DFT results

## Si36N22C28H54 model of a-SiCN:H at 39 at% H, reaction Si-CH3 + HBr → Si-Br + CH4 of one molecule with one Si-CH3 bond, at one 1.87 Å bond picked as typical, with the attacked Si bonded to 1 H and 3 C, and the leaving C to 3 H and 1 Si at angles of 105°, 113° and 114° to the bond, with the molecule beside it, before it reacts
r²SCAN+rVV10 results
remark: the glass is a bond-switching model
distance from the attacked Si to the leaving C: 1.88 Å
distance from the attacked Si to the molecule's Br: 4.12 Å
distance from the molecule's Br to the transferred H: 1.43 Å
distance from the leaving C to the transferred H: 2.42 Å